## isolated MgO(110) slab of 10 cation planes built from the B1 (Fm-3m) phase, 2×2 slab, coverage of 7 H<sub>2</sub>O per 50 Å² on each face
one-shot HSE06 on r2SCAN+rVV10 orbitals and geometries results
remark: not checked against measurements
energy relative to the bulk rock salt (Fm-3m) phase and free H2O at 0 K: -125.1 meV per cation